When In substituting for Nb (In_Nb) in Nb₂C (space group P-3m1, no. 164) (1 out of 18) is calculated with r2SCAN, the a-axis lattice constant is 3.141 Å, the lattice constant c is 4.996 Å, the average distance from the dopant site to its 3 nearest neighbors is 2.453 Å and the relative change in mean atomic volume is 0.857 %.